Simulation summary

Compound & Symmetry & System & lab value & Method & Theoretical E$_{gap}$ [eV] \\
\hline
Mo$_4$S$_3$Se$_5$ & Pm & uniaxial ε_[100] = +1%, ε$_⊥$ = 0 & - & HSE06@PBE & 1.19 \\
ScInO$_3$ & C2/m & using the GaInO$_3$ cell parameters & - & DFT-PBEsol & 3.32 \\
Al$_2$NP & P4/mmm & - & - & DFT-PBE & 0.00 \\
LiBiI$_4$ & Imma & (001) in-plane biaxial strain of +1%, no out-of-plane cell relaxation & - & HSE06@PBE & 2.32 \\
Au$_2$Ga$_2$SSe$_3$ & P3m1 & - & - & DFT (LDA) & 0.00 \\
SnSi$_2$O$_6$ & C222 & - & - & DFT (LDA) & 3.38 \\
Ga$_3$P$_2$As & P3m1 & - & - & WC & 1.06 \\
Mg$_2$Hf$_3$O$_8$ & P6$_3$mc & - & - & DFT-PBE & 4.47 \\
zinc-blende AlN & - & - & band gap 5.34 eV (zincblende) & DFT-PBE & 3.31 \\
In$_2$Cu & Fm$\bar{3}$m & Fm-3m starting geometry, optimized at 20 GPa & - & DFT (LDA) & 0.00 \\
GaAlN$_2$ & R3m & - & - & HSE06@PBE & 3.80 \\
Ti$_2$CN & R$\bar{3}$m & +1% (0001) biaxial strain & - & RPBE & 0.00 \\
GeO$_2$ & P6$_3$/mmc & - & GeO2 (rutile, P42/mnm): band gap 4.68 eV & HSE06@PBE & 4.81 \\
Sr3HfNb2O9 & Cmmm & at 2 GPa & - & DFT (LDA) & 0.00 \\
GeHfO$_2$S & P4/mmm & - & - & DFT-PBEsol & 0.54 \\
MgTe & P6$_3$/mmc & under 6 GPa & MgTe (phase not stated) at ambient pressure: band gap 3.5 eV (approximate value) & HSE06@PBE & 1.36 \\